Task: estimate the r²SCAN+rVV10 result for Nb on W's site beside P on Se's site in free-standing monolayer 2H-WSe2 (remark: depends on the cell's size; such values missed their lab check).
Answer: transition level ε(-1/0) measured from the VBM 0.48 eV, transition level ε(-1/0) measured down from the CBM 1.22 eV and (0/-1) charge transition level relative to the vacuum level -4.86 eV

Q: What does r2SCAN give for an In atom (with a share of the trapped electrons; neighbours O at 2.17, 2.20, 2.26 and 2.29 Å; nearest metal Zn at 2.76 Å; 2.33 Å from the defect) at an O vacancy holding one H (charge -1; as H on metal; the missing O was bonded to 2 In and 2 Zn; nearest metals Zn at 1.9 Å, In at 2.1 Å, In at 2.3 Å, Zn at 2.7 Å and Zn at 3.2 Å) in a-In-Zn-O (cation ratio In:Zn = 1:2) (remark: a learned potential made the glass; it may ionize in a larger cell; metals trap two of the electrons, and in HSE06 such forms are almost never as stable as charge +1)?
A: The additional s electron count in the atom's sphere compared with its defect-free value is 0.14.

Q: What does optB86b-vdW on r²SCAN geometries give for a Fe_Ni center in nickel disilicide (Fm-3m) (remark: not checked against measurements)?
A: The dissolution energy of Fe with elemental bulk Fe and Ni as reference states is -0.69 eV.

Task: estimate the HSE06 on r²SCAN geometries result for a Ga atom (bonded to 4 O; 2.63 Å from the defect) at an O vacancy holding two H (charge +2; as one H on metal and a hydroxyl; the missing O was bonded to 4 Zn; nearest metals Zn at 1.8 Å, Zn at 1.9 Å, Zn at 2.1 Å, Zn at 2.4 Å and Zn at 3.4 Å) in amorphous Ga-Zn oxide (Ga:Zn = 1:2) (remark: such values missed their lab check; a learned potential made the glass).
Answer: ⁷¹Ga C_Q 13.6 MHz

Q: What does r2SCAN give for In diffusion via vacancies in Nb4N3 (I4/mmm) (substitutional on the Nb site, paired with V_Nb) (remark: this method missed its lab check)?
A: The activation energy for diffusion with a frozen-in vacancy concentration is 3.29 eV.

Q: What does r²SCAN+rVV10 give for a cluster of 4 Zn atoms on Mo(110) precovered with 0.5 ML of O at threefold sites in a (2×1) pattern (unreacted with the surface) (remark: this method missed its lab check; a larger cell may hold a lower, longer shape; rests on an intact structure that is metastable against reacting with the surface; the flat form isn't level)?
A: The energy of the non-flat (heaped or upright) geometry referenced to the flat-lying geometry is 0.18 eV.

Q: What does r²SCAN+rVV10 give for a free-standing TiO2(110) thin film (rutile, P42/mnm, 6 cation layers) (2×1 cell, bare, 1 Zr_Ti per 38 Å² cell, dopants in the second cation layer) (remark: not checked against measurements)?
A: The average bond-vector distortion on doping, cation layer 1 counted from the dopant side is 0.03 Å, the average bond-vector distortion on doping, cation layer 2 counted from the dopant side is 0.08 Å, the average bond-vector distortion on doping, cation layer 3 counted from the dopant side is 0.01 Å, the average bond-vector distortion on doping, cation layer 4 counted from the dopant side is 0.01 Å, the average bond-vector distortion on doping, cation layer 5 counted from the dopant side is 0.00 Å and the average bond-vector distortion on doping, cation layer 6 counted from the dopant side is 0.00 Å.

Task: estimate the r²SCAN ΔSCF on r²SCAN+rVV10 geometries result for a C atom (in C11H10Co2O5; bonded to O and Co; one of 4 alike) of the adsorbed product of the step CCTBA → CO* + C11H10Co2O5* (CCTBA dissociates at its Co-C bond) on bare m-HfO2(-111) surface (adsorbed at a surface density of 0.76 × 10¹⁴ per cm²) (remark: its lab check passed, but had no case like this; the product may have lower forms; less sure, as electrons probably drifted into a level that the hole pulls down).
Answer: binding energy Eb of the carbon 1s level with respect to the vacuum level of the surface without adsorbates (calibrated to one measured line) 292.60 eV

Q: What does HSE06 on r²SCAN geometries give for diamond-structure Ge (Fd-3m) in which Ti replaces 1.56% of the atoms (N_Ti = 6.8×10²⁰ cm⁻³) (neutral dopants in a periodic supercell, undoped r2SCAN lattice parameters, without SOC, CBM taken at L) (remark: not checked against measurements)?
A: The undoped-host Γ-valley offset EΓ − Ec is -0.042 eV, the Gamma-valley energy shift with respect to the CB edge due to doping is 0.010 eV, the energy of the Δ valley (0.81 of the way from Γ to X) above the conduction band minimum in the undoped host is 0.322 eV and the change with doping in the height above the conduction band edge of the valley lying 0.81 of the way from Γ to X is -0.259 eV.

Q: What does LAK on r²SCAN geometries give for a Zn atom (bonded to 4 O; 3.21 Å from the defect) at an O vacancy holding two H (charge +2; as one H on metal and a hydroxyl; the missing O was bonded to 2 Ga and 1 Zn; nearest metals Ga at 1.8 Å, Ga at 1.9 Å, Zn at 3.2 Å, Ga at 3.4 Å and Ga at 3.5 Å) in a-Ga-Zn-O (cation ratio Ga:Zn = 2:1) (remark: such values missed their lab check; a learned potential made the glass; the sign means little, as η is near 1)?
A: The C_Q (e²qQ/h) of ⁶⁷Zn is 11.7 MHz.

Task: estimate the r2SCAN result for Be interstitial migration in tungsten disilicide (I4/mmm).
Answer: beryllium Bader net charge in the minimum-energy state 1.39 e, magnetic moment of Be in the lowest-energy state 0 μB, relaxation volume Ω_rel of the lowest-energy state 9.2 Å3, minimum Be-Si distance in the ground state 2.01 Å and minimum Be-W distance in the ground state 2.50 Å

Task: estimate the HSE06 on r²SCAN geometries result for an In atom (with a share of the trapped electrons; neighbours O at 2.11, 2.12 and 2.14 Å; H at 2.25 Å; nearest metal In at 2.87 Å; 1.47 Å from the defect) at an O vacancy with one H 2.3 Å away (charge -1; as H on metal; the missing O was bonded to 3 In; the metals nearest to the vacant site are In at 1.5 Å, In at 1.9 Å, In at 2.3 Å, In at 3.1 Å and In at 3.5 Å) in amorphous indium gallium zinc oxide with an atomic ratio of In:Ga:Zn = 10:1:1 (remark: such values missed their lab check, which had only other elements; a learned potential made the glass; it may ionize in a larger cell; metals trap two of the electrons, and in HSE06 such forms are almost never as stable as charge +1).
Answer: C_Q (e²qQ/h) of ¹¹⁵In -174 MHz and electric-field-gradient (EFG) asymmetry η 0.44

Task: estimate the TASK result for V_Ga near the interface of SiO2 with the (1-100) face of GaN (4.3 Å from interface 2 on the GaN side, site with 4 N neighbors) (remark: one site in one model; the defect moves or rebonds away from this site; the same calculation in HSE06 missed its lab check).
Answer: effective correlation energy U for defect charge q = 0 0.64 eV

Task: estimate the LAK on r²SCAN geometries result for an O atom (bonded to 1 In, 1 Ga and 1 Zn at 1.89 to 2.09 Å) in amorphous indium gallium zinc oxide with an atomic ratio of In:Ga:Zn = 3:1:1 (pristine, quenched model 6) (remark: such values missed their lab check; a learned potential made the glass).
Answer: ¹⁷O quadrupole coupling C_Q (eQV_zz/h) 4.45 MHz

Task: estimate the PBEsol result for the band of the Al-Cl stretch of Cl bonded to Al (one mode per cell) at the reacting site after the step MoCl5 → MoCl4* + Cl* on uncovered (111) face of aluminum (cell covering 1.1 square nanometres) (remark: the product may have lower forms).
Answer: average bond length for the stretching mode 2.177 Å

Task: estimate the harmonic transition-state theory on RPBE//rev-vdW-DF2 result for the reaction CoH(PF3)4* → Co(PF3)4* + H* on Co/Si-terminated CoSi(100) precovered with 3.8 I per nm² (1.56 nm² cell) (remark: the search may have missed a lower arrangement of the layer; any barrier to entering the layer is left out; may be too fast, as any rise to the separated fragments isn't counted).
Answer: log10 of the reactive sticking probability at 300 °C, assuming no blocking by the layer -21.2